Computed values

- ZnSeO4 (I41/a), +1.5% uniaxial strain along [100]: rev-vdW-DF2 median energy of the optical transitions 8.250 eV
- AgScS2O8 (No. 12): r²SCAN median energy of the optical transitions 11.09 eV
- ordered Ba0.5Sr0.5PO3 (No. 8): GGA-PBEsol median energy of the optical transitions 5.997 eV
- CaTiP2O8 (No. 12), (100) in-plane biaxial strain of +3.6%, no out-of-plane cell relaxation: r²SCAN median energy of the optical transitions 8.655 eV, mean in-plane stress, positive in tension 7.435 GPa
- SrTiO3 (No. 74): r²SCAN (remark: doubtful: two programs disagree under PBEsol) median energy of the optical transitions 6.184 eV
- HfS2 (No. 194): MS-PBEl median energy of the optical transitions 5.455 eV
- alpha-GeS, shear strain of +1.8% between the [010] and [001] directions: HSE06+BSE median energy of the optical transitions 4.198 eV
- MgAsP (C222): r²SCAN+rVV10 median energy of the optical transitions 4.333 eV
- BaZrF6 (No. 225), (110) in-plane biaxial strain of -2.25%, no out-of-plane cell relaxation: HSE06+BSE median energy of the optical transitions 9.998 eV
- MoO3-II (No. 11), -0.5% (001) biaxial strain: MS-B86bl median energy of the optical transitions 5.658 eV
- Ca2CdZnSe4 (Amm2): r²SCAN50 median energy of the optical transitions 8.810 eV
- PbSnO2 (Pmmn), on the lattice of BaSnO2: mBEEF median energy of the optical transitions 4.648 eV
- Au2GaAsSe4 (No. 82): AM05 median energy of the optical transitions 1.903 eV
- Cd5Sn2S7 (C2/m), at 2 GPa: r²SCAN median energy of the optical transitions 3.460 eV
- YGaN2 (P-3m1): GGA-PBEsol median energy of the optical transitions 4.221 eV
- PdGeS (Pca21), +0.75% biaxial strain in the (010) plane: mBJ median energy of the optical transitions 2.360 eV
- CaSn2Te3 (No. 164): optB86b-vdW median energy of the optical transitions 2.458 eV
- RuAl2 (No. 139): TASK (remark: doubtful: so small a gap may close between the k-points) median energy of the optical transitions 3.671 eV
- AlB2N2As (No. 156): rSCAN median energy of the optical transitions 7.718 eV
- ordered In0.25Al0.75As0.75P0.25 (No. 38): HSE06+BSE median energy of the optical transitions 4.300 eV
- scheelite-type HfGeO4, +1.2% (110) biaxial strain: GGA-PBEsol median energy of the optical transitions 9.091 eV, energy relative to the unstrained cell 3.022 meV/atom, mean in-plane stress, positive in tension 4.249 GPa
- Lu2S3 (Pnma): r²SCAN+D3(BJ) median energy of the optical transitions 5.987 eV
- RbAgSiCl6 (No. 149), at p = 4 GPa: r²SCAN median energy of the optical transitions 10.16 eV
- GeTiO3 (No. 99): LAK median energy of the optical transitions 6.821 eV
- BaPbCu2Se2F2 (P4mm): GGA-PBEsol median energy of the optical transitions 4.048 eV
- BaLi4Sb2 (R-3m), +6.75% shear strain between [0001] and [11-20]: GGA-PBEsol median energy of the optical transitions 2.966 eV, energy relative to the unstrained cell 6.219 meV/atom, shear stress 1.214 GPa
- K2MgCl2I2 (No. 139), at p = 1 GPa: GGA-PBEsol median energy of the optical transitions 7.855 eV
- Cd2LuSbO6 (No. 12): GGA-PBEsol median energy of the optical transitions 7.768 eV
- HfTi3O8 (P422), on the lattice of HfZr3O8: r²SCAN median energy of the optical transitions 5.596 eV
- Si (No. 136): optPBE-vdW median energy of the optical transitions 3.768 eV, energy relative to the P43212 structure -41.19 meV/atom
- low quartz (SiO2), shear strain of +3.6% between the [11-20] and [0001] directions: r²SCAN median energy of the optical transitions 14.30 eV, energy relative to the unstrained cell 3.064 meV/atom, shear stress 2.107 GPa
- CaLa2HfO6 (No. 187): r²SCAN median energy of the optical transitions 8.684 eV